Computed values

## NaLa2VO6 [P21/c], no spin
r2SCAN results
density: 5.81 g/cm³
cohesive energy per atom: 6.18 eV per atom

## RbUO3 [Pm-3m]
PBE results
density: 7.44 g/cm³
ΔE vs. competing phases: -46 meV atom⁻¹
cohesive energy per atom: 6.15 eV per atom